monoclinic Sc3InN4 (P2_1/m) by LDA (remark: doubtful: it includes the strain energy of another functional's geometry) → ΔE vs. P2/m order -7.021 meV/atom
orthorhombic Fe3Ni5 (Pmm2) by PW91 → net magnetic moment μ 1.4 Bohr magnetons per atom
TiZr2N3 (P-3m1) by TPSS → cell volume per atom 11 Å³ per atom
HfGeO4 (P-421m) by r2SCAN → harmonic average of the effective mass of holes over crystal directions 1.888 m0, Voigt–Reuss–Hill shear modulus 124.2 GPa, E_Hill 316.9 GPa, C11 305.6 GPa, C12 190.6 GPa
Pb2HgS2Se (P3m1) by PET-MAD-S 1.6 (machine-learned potential) (remark: without LO-TO splitting) → highest Γ-point phonon frequency 223 cm^-1
orthorhombic SrPbAsI (Pmm2) by HSE06@PBE → theoretical band-gap energy 0.6 eV
PbMg2SeTe2 (Imm2) by PBEsol → cell volume per atom 35 Å³ per atom
NiPS3 (C2/m), +1% biaxial strain in the (001) plane by PET-OMat-S+D3(BJ) (machine-learned potential) → energy difference ΔE with respect to the unstrained lattice 1.742 meV/atom, average of the two in-plane principal stresses (tension taken as positive) 1.562 GPa